Task: estimate the r2SCAN result for N-doped Σ11 (113)[1-10] symmetric tilt grain boundary in bcc Mo (most favorable segregation site, 1 solute per 0.99 nm²).
Answer: shortest N-Mo distance from the solute 2.12 Å, Bader charge of the N solute -1.52 e and Voronoi volume of the N solute 10.0 Å³